Simulation summary

When InAlO3 [R3c] is calculated with PBE+D3 (remark: doubtful), the harmonic mean of the directional hole effective masses is 2.714 m_e.

We ran DFT-PBEsol on Si-site Sb (next to 3 Ge and 1 Si) in Ge7Si3 [Cm] (1 in every 9 substituted) and found that its theoretical maximum gap around the Fermi energy is 0.269 eV and its theoretical ε(lowest unoccupied) − ε(highest occupied) is 0.000 eV.